Simulation summary

Crystal & Space group & Case & Functional & Remark & Result \\
\hline
cubic Fe$_3$Pd & No. 223 & - & r²SCAN & - & site magnetic moment (max.) 3.03 μ_B; magnetisation μ$_{0M}$ 2.04 T; magnitude of the spin polarization at the Fermi level 60 %; energy gain of the FM state over the most stable alternative spin configuration 250 meV per magnetic atom \\
trigonal Al$_{35}$NbN$_{36}$ & No. 156 & - & r²SCAN & - & formation energy per atom -1.57 eV per atom \\
orthorhombic Hf$_3$GaC & No. 63 & - & r²SCAN & - & elongation of the equilibrium crystal shape 1.03; ECS flatness 1.13; area fraction of the dominant facet family in the Wulff shape 36 %; Wulff-averaged surface energy 2.17 J/m²; ΔE$_f$ (5 nm particle) -0.474 eV per atom; degree of sphericity of the equilibrium crystal habit 0.93 \\
orthorhombic Sr$_2$CdAs$_2$ & No. 36 & - & r2SCANh & - & calculated band gap 1.39 eV \\
tetragonal LiIn$_2$AsSe$_2$ & No. 119 & - & DD-r2SCANH with spin-orbit coupling & - & minimum direct energy gap less the fundamental gap with the dielectric-dependent hybrid DD-r²SCANH 0.00 eV \\
(100)-oriented triclinic Ba$_9$Sn$_{11}$O$_{30}$ surface & No. 1 & - & r²SCAN & - & E$_{surf}$ 1.24 J/m² \\
Sr11GdBi11Cu12MgS36 & Pm & - & r²SCAN & with spin-orbit coupling & signed distance to the hull of all other phases (positive above) 36 meV atom⁻¹ \\
orthorhombic Mg$_{22}$SnTe$_{24}$ & No. 38 & - & r²SCAN & - & volumetric mass density 3.84 g/cc; signed distance to the hull of all other phases (positive above) 19 meV atom⁻¹; atomisation energy per atom 3.02 eV per atom \\
monoclinic Tl$_2$WO$_6$ & No. 14 & - & r²SCAN & - & bulk modulus B$_0$ 107 GPa \\
tetragonal MgBeSn$_2$P$_4$ & No. 82 & - & HSE06 & - & calculated direct band gap 1.94 eV \\
monoclinic Hf$_5$BN$_3$ & No. 8 & - & r²SCAN & 56% if the elements aren't told apart & area fraction of the dominant facet family in the Wulff shape 33 % \\
monoclinic Cs$_2$Cd$_2$O$_3$ & No. 11 & - & r²SCAN & - & average volume per atom 22.0 Å3/atom \\
triclinic Ag$_7$BeHgIn$_{23}$As$_{16}$Se$_{16}$ & No. 1 & - & HSEsol & - & calculated band gap 0.42 eV \\
Ti9C6Bi2 & Cm & - & r²SCAN & - & volumetric mass density 6.38 g/cc; atomisation energy per atom 6.22 eV per atom; D(E$_F$) 0.459 per eV per atom \\
monoclinic CuPd$_7$S$_8$ & No. 10 & - & r²SCAN & −0.44 eV and +0.17 eV on other faces & r²SCAN adsorption energy difference ΔE_H* − ΔE_S* -0.19 eV \\
monoclinic thallium gallium diselenide & - & - & r2SCAN+rVV10 & - & total magnetic moment per atom 0.00 Bohr magnetons per atom \\
InBO3 & P63/m & - & r²SCAN & - & volumetric mass density 5.41 g/cc; atomisation energy per atom 5.65 eV per atom \\
CoAlO3 & R3c & - & DD-r2SCANH & - & calculated band gap 3.83 eV \\
Y2BiO2 & I4/mmm & (103) surface & r²SCAN & - & work function 3.55 eV \\
(101)-oriented orthorhombic TaIrB$_3$ surface & No. 63 & - & r²SCAN & - & work function 4.76 eV \\
cubic CrTi$_3$N$_4$ & No. 221 & - & r²SCAN & - & site magnetic moment (max.) 2.29 μ_B; magnetisation μ$_{0M}$ 0.37 T; magnitude of the spin polarization at the Fermi level 5 %; energy gain of the FM state over the most stable alternative spin configuration 34 meV per magnetic atom \\
orthorhombic BaLaAgTe$_3$ & No. 63 & - & r2SCAN+rVV10 & - & calculated band gap 1.29 eV \\
triclinic CsCu$_3$Co$_4$Mn$_2$O$_{12}$ & No. 2 & - & r2SCAN+U & - & bulk modulus B$_0$ 92 GPa \\
orthorhombic Sc$_3$As$_2$Se & No. 71 & - & r²SCAN & - & average volume per atom 20.5 Å3/atom \\